Simulation summary

SrIrPtAl2 [P4/nmm] was studied in r2SCAN, where its CIE L* equals 82, its colour parameter a* equals 0.00, its b* value equals 3 and its CIELAB chroma C* equals 3.
Within r2SCAN+rVV10, BiNaRbTl [R3m, rhombohedral] is found to have a hole effective mass in the ab plane of 0.41 m0 and an effective hole mass along the crystallographic c axis of 1.4 m0.
CeDy3Rb4S8 [R-3m, rhombohedral] was studied in r2SCAN+rVV10, where its electron mass m* in the basal (ab) plane equals 0.60 m0 and its effective electron mass in the c direction equals 0.74 m0.
Within r2SCAN, GeRu3Sc4 [R-3m, rhombohedral] is found to have a computed energy gap of 0.00 eV.
KNaAuSb [Amm2] was studied in r2SCAN + SOC, where its valence-band spin splitting equals 0.00 meV, its spin-splitting parameter α of the valence band equals 0.06 eV Å, its CB spin splitting equals 20 meV and its CB spin-splitting coefficient α equals 0.92 eV Å.
Within r2SCAN, NbMnNi6 [P4/mmm] is found to have a magnetic polarization J of 0.64 T and a spin polarization of the density of states at the Fermi level of -52 %.
Within r2SCAN, Ba2CmRuO6 [Fm-3m] is found to have a magnitude of the Cm spin magnetic moment with spin-orbit coupling of 5.93 μB, a magnitude of m_s(Ru) with SOC of 1.48 μB and a total spin magnetic moment with spin-orbit coupling of 3.83 μB per formula unit.
Within r2SCAN+rVV10, Br3F3N3P3 [Cmc2_1, orthorhombic] is found to have a m_e* of 1.20 m0.
Within r2SCAN+U, BaAgCuF6 [C2] is found to have a magnetic polarization J of 0.16 T.
Al2AuCo [P4/mmm, tetragonal] was studied in r2SCAN, where its Co 3d electron count per atom (filled states) equals 8.0, its cobalt 3d band centre (filled states only, Fermi level at zero) equals -2.42 eV, its Au 5d electron count per atom (filled states) equals 9.6, its gold 5d band centre (filled states only, Fermi level at zero) equals -6.24 eV, its Al 3p electron count per atom (filled states) equals 2.4 and its aluminum 3p band centre (filled states only, Fermi level at zero) equals -4.90 eV.
Within r2SCAN+U, Fe2NbO24P6V3 [P1, triclinic] is found to have an E_f of -2.49 eV per atom.
La3Mg2Zn9 [Immm, orthorhombic] was studied in r2SCAN, where its La 5d PDOS at E_F (states/eV/La atom) equals 1.37, its La 4f PDOS at E_F (states/eV/La atom) equals 0.12 and its Zn 3d PDOS at E_F (states/eV/Zn atom) equals 0.010.